Simulation summary

crystal & space group & system & experiment & functional & remark & result \\
\hline
trigonal Al2Cu3Ag(11-20) surface & P3m1, trigonal & 4.1 Å thick & - & HSE06 & doubtful & work function φ 4.47 eV \\
rhombohedral Al7In6 & R-3m, rhombohedral & V_Al^0 defect (12-fold site), 26-site supercell & - & r2SCAN & - & mean outward relaxation of the nearest neighbours around the defect -0.051 Å; maximum host-atom displacement 0.387 Å \\
Hf2Nb2Zn & I4/mmm & - & - & r2SCAN & - & a 3.347 Å; unit-cell parameter c 16.68 Å; ρ_calc 10.81 g cm⁻³; average nearest-neighbor distance 2.853 Å; shortest interatomic distance 2.799 Å \\
tetragonal Al2NiCoIr2Hf2 & P-4m2, tetragonal & Au_Ir defect (site 1 of 2), 1 in every 8 substituted & - & PBEsol & - & N(E) within ~0.4 eV of EF 0.544 states/eV per atom; spin polarization near EF 4.71 %; maximum spin magnetic moment on a single atom 0.907 μ_B \\
CaWO4 & I41/a & Te substituting for Ca, 1 in 8 & - & r2SCAN & doubtful: two programs disagree under PBEsol & energy of substitution 9.56 eV \\
rhombohedral Al4InP4Sb & R3m, rhombohedral & V_Sb^0 defect, 40-site supercell & - & r2SCAN & - & mean outward relaxation of the nearest neighbours around the defect -0.260 Å; maximum host-atom displacement 0.284 Å \\
rock-salt BaO & Fm-3m, cubic & - & longitudinal speed of sound 4.489 km/s (rock salt, 280 K, adiabatic, Hill average of single-crystal constants, ultrasonic pulse), transverse speed of sound 2.476 km/s (rock salt, 296 K, adiabatic, Hill average of single-crystal constants, ultrasonic pulse), Debye temperature 290.9 K (rock salt, 298 K, from elastic constants, Hill average of single-crystal elastic constants, ultrasonic pulse) & PBEsol & - & longitudinal sound speed in the polycrystalline material 4.560 km/s; transverse acoustic velocity vT in polycrystalline form 2.472 km/s; Debye temperature (elastic) 299.1 K \\
monoclinic Sc4H11F & Cm, monoclinic & O_i^0 defect, 32-atom supercell, referenced to the pure elements & - & HSE06 & doubtful: it includes the strain energy of another functional's geometry & formation energy -3.23 eV \\
C14 Co2Ta & P63/mmc, hexagonal & Mn_Co defect (site 1 of 2), 1 in every 24 substituted & - & PET-OMat-S (machine-learned potential) & - & energy of substitution -0.21 eV \\
rhombohedral SnKF3(10-11) surface & R-3, rhombohedral & 10.7 Å thick & - & LDA & doubtful: it includes the strain energy of another functional's geometry & surface energy per unit area 0.46 J m⁻² \\
trigonal HfP2O6F2 & P-3m1, trigonal & - & - & MS2 & doubtful & directional harmonic mean hole mass ⟨1/mh*⟩⁻¹ 2.219 m0 \\
NbMo2 & Fd-3m & - & - & OFR2 & - & average volume per atom 16.9 Å³/atom \\